{"compound": "amorphous In-Zn-O with In:Zn = 1:2", "system": "Zn atom (bonded to 5 O; to 4 O without the defect; 2.14 Å from the defect) at an O vacancy (charge +2; the missing O was bonded to 2 In and 2 Zn; nearest metals Zn at 2.1 Å, Zn at 2.3 Å, In at 2.4 Å, In at 2.4 Å and Zn at 2.8 Å)", "method": "HSE06 on r²SCAN geometries", "remark": "such values missed their lab check; a learned potential made the glass; includes a lasting rearrangement of the glass", "⁶⁷Zn quadrupolar coupling constant C_Q [MHz]": 21.0}
{"compound": "amorphous Ga-Zn-O with Ga:Zn = 1:2", "system": "Zn atom (bonded to 5 O; to 4 O without the defect; 2.52 Å from the defect) at an O vacancy holding two H (charge +2; as one H on metal and a hydroxyl; the missing O was bonded to 1 Ga and 3 Zn; nearest metals Ga at 1.7 Å, Zn at 2.3 Å, Zn at 2.8 Å, Zn at 3.0 Å and Zn at 3.4 Å)", "method": "HSE06 on r²SCAN geometries", "remark": "such values missed their lab check; a learned potential made the glass", "⁶⁷Zn quadrupolar coupling constant C_Q [MHz]": 18.7}
{"compound": "amorphous Ga-Zn-O with Ga:Zn = 1:5", "system": "Zn atom (bonded to 4 O at 1.99 to 2.02 Å), defect-free, quenched sample 4", "method": "HSE06 on r²SCAN geometries", "remark": "such values missed their lab check; a learned potential made the glass", "⁶⁷Zn quadrupolar coupling constant C_Q [MHz]": -8.2}
{"compound": "amorphous In-Zn-O with In:Zn = 1:5", "system": "Zn atom (bonded to 4 O at 1.88 to 2.17 Å) (the lower in coupling of 2 such), defect-free, quenched sample 4", "method": "r2SCAN meta-GGA", "remark": "such values missed their lab check; a learned potential made the glass", "⁶⁷Zn quadrupolar coupling constant C_Q [MHz]": -37.1, "asymmetry parameter of the nuclear quadrupole interaction": 0.86}
{"compound": "amorphous Ga-Zn-O with Ga:Zn = 1:1", "system": "Zn atom (bonded to 4 O; 3.51 Å from the defect) at an O vacancy holding two H (charge 0; as two H on metals; the missing O was bonded to 2 Ga and 1 Zn; nearest metals Ga at 1.8 Å, Ga at 1.9 Å, Zn at 2.4 Å, Zn at 2.6 Å and Ga at 3.4 Å)", "method": "r2SCAN meta-GGA", "remark": "such values missed their lab check; a learned potential made the glass; includes a lasting rearrangement of the glass", "⁶⁷Zn quadrupolar coupling constant C_Q [MHz]": -16.6, "asymmetry parameter of the nuclear quadrupole interaction": 0.54}